Calculated properties

[optB88-vdW//rev-vdW-DF2] fragmentation Ta(NH3)I3(a) → TaI3(a) + NH3(a) on (10-11)-oriented ε-TaN with nitrogen termination (remark: the same calculation in rev-vdW-DF2 missed its lab check; only an estimate, as no saddle converged): activation energy from the adsorbed reactant = 0.72 eV
[r2SCAN meta-GGA] F on O's site in amorphous In-Ga-Zn oxide (In:Ga:Zn = 1:2:1), at an O site originally bonded to Ga at 1.84 Å, Ga at 1.87 Å, Zn at 2.33 Å, Fermi level at the conduction band minimum, against ½F2 and ½O2 (remark: a learned potential made the glass; not checked against measurements; one site in one model; in a larger cell the conduction band may take its electrons; includes a lasting rearrangement of the glass): E^f (q = -1) = 0.46 eV
[HSE06 on r2SCAN geometries] amorphous mixed oxide of indium, gallium and zinc in the atomic proportions 3:1:1, In atom (with a share of the trapped electrons; neighbours O at 2.15, 2.15 and 2.38 Å; nearest metal In at 3.22 Å; 2.46 Å from the defect) at an O vacancy holding one H (charge -1; as H on metal; the missing O was bonded to 2 In and 1 Ga; nearest metals Ga at 1.9 Å, In at 2.2 Å, In at 2.5 Å, In at 3.5 Å and In at 3.7 Å) (remark: such values missed their lab check, which had only other elements; a learned potential made the glass; it may ionize in a larger cell; metals trap two of the electrons, and in HSE06 such forms are almost never as stable as charge +1; the sign means little, as η is near 1): C_Q(¹¹⁵In) = -294 MHz, quadrupolar asymmetry = 0.97
[HSE06 ΔSCF on r2SCAN+rVV10 geometries] a-SiO2 (4.1 OH/nm²), Al atom (bonded to 4 O of the surface) of the adsorbed product of the step O-H* + (O)2AlCl* → (O)3Al* + HCl (earlier: AlCl3 monomer binds at O-H and loses Cl as HCl, then the grafted group loses Cl as HCl to another O-H), coverage 0.69 per nm² (remark: not checked against measurements; one small patch, and a learned potential made the glass; the surface is metastable, as it has a lower form; the product may have lower forms): Al 2p3/2 XPS peak shift in binding energy, referenced to Al with 3 bonded Cl neighbours in AlCl3 vapour = -1.45 eV